First-principles data

formula & symmetry & functional & mean bond length at the Pd site for 8-fold coordination [angstrom] \\
\hline
Pd2PtSn4 & C2/m & GGA-PBEsol & 2.765 \\
W2Ru2CoPdSi6 & Fmm2, no. 42 & r²SCAN & 2.522 \\